Calculated properties

formula, symmetry, system, method, remark, result, measured
SnOHCl, Pmm2, -, MS2, -, cell volume per atom 17.1 Å^3/atom, -
Zn2In2O5, P63/mmc, -, r²SCAN, -, calculated Eg^dir 1.157 eV, -
ordered Hf₀.₅Ti₀.₅S₂, P2/m, -, PBE+D3(BJ), -, heat of formation -1.53 eV per atom, -
ruthenium diboride (RuB₂), Pmmn, uniaxial [100] strain of -0.8%, PET-MAD-S 1.6 (machine-learned potential), without LO-TO splitting, highest Γ-point phonon frequency 810 cm-1, -
Fe₂Co₂PtNi, P4/mmm, -, AM05, -, magnetic moment 1.70 Bohr magnetons per atom, -
chalcopyrite copper gallium sulfide, -, -, GGA-PBE, -, density 4.213 g/cc; mean NN distance 2.324 Å; unit-cell parameter a 5.395 Å; unit-cell edge length c 10.69 Å; Ga-site bond length averaged over the 4 nearest neighbours 2.339 Å, "density 4.4 g/cm³ (gallite, calculated from lattice constants, X-ray cell), a = 5.36 Å (298 K)"
TiSiC2, P63mc, -, GGA-PBEsol, -, calculated VBM–CBM gap 0.99 eV, -
Al₂CS, P3m1, -, GGA-PBEsol, doubtful, cell volume per atom 15.4 Å^3/atom, -
ordered Cd₀.₇₅Zn₀.₂₅Se, P3m1, -, rev-vdW-DF2, without LO-TO splitting, highest Γ-point phonon frequency 205 cm-1, -
H12CuGeN2O6, P-1, -, r2SCAN+D3(BJ), -, density 2.962 g/cc; mean NN distance 1.083 Å; unit-cell parameter a 4.660 Å; cell length b 5.342 Å; unit-cell edge length c 6.440 Å; Ge-site bond length averaged over the 6 nearest neighbours 1.902 Å, -
Ca₃Zn₄Sb₄, Immm, -, PET-OMAD-S (machine-learned potential), -, cell volume per atom 23.7 Å^3/atom, -
VW7N8, P3m1, -, SevenNet-0 (machine-learned potential), -, elastic constant C44 87.39 GPa; Poisson's ratio (Voigt–Reuss–Hill average) 0.359; polycrystalline longitudinal sound velocity 6.125 km s⁻¹; polycrystalline shear wave velocity 2.875 km s⁻¹; Debye temperature ΘD from the average sound velocity 444.7 K, -